DFT-PBEsol gives a neutral Nb interstitial in ZnNbF6 (space group P312) (24-atom cell, from the pure elements) a defect formation energy of 1.09 eV.

HISS+SOC predicts that the (101) surface of Ca4SnP (space group P4/mmm) (16.4 Å film) (remark: doubtful: it includes the strain energy of another functional's geometry) has a surface energy per unit area of 0.49 J/m^2.

rVV10 predicts that S substituting for Te (3-fold site) in GeBi2Te4 (space group R-3m) (1 in 16) has a calculated largest energy gap near the Fermi level of 0.568 eV and a calculated ε(lowest unoccupied) − ε(highest occupied) of 0.568 eV. Experimentally, undoped GeBi2Te4 (R-3m) has a band gap of 0.18 eV.

DFT-HSE06 gives a neutral Ca-on-Pt antisite defect in CaPt3B (space group P-6m2) (30 atoms per supercell, pure elements as reference) (remark: doubtful: it includes the strain energy of another functional's geometry) a defect formation energy of 2.47 eV.

DFT-r2SCAN predicts that a neutral missing Zr atom in Zr4MoIr3 (space group I4/mmm) (32 atoms per supercell, pure elements as reference) (remark: doubtful) has a defect formation energy of 3.83 eV.

DFT-PBEsol gives a (110)-oriented PdNiCu surface (space group I4mm) (5.6-Å-thick slab) an electronic density of states near the Fermi level (within about 0.2 eV) of 1.557 states/eV per atom, a spin polarization around the Fermi energy of -71.96 % and a maximum local spin moment of 0.704 μ_B.

DFT-PBEsol predicts that Mg2Cd3Se4Te (space group Cm) has a harmonic mean of the directional hole effective masses of 0.402 m0.

SOGGA predicts that Pt6CuSb (space group P4/mmm) has an electronic density of states near the Fermi level (within about 0.4 eV) of 0.752 states/eV per atom.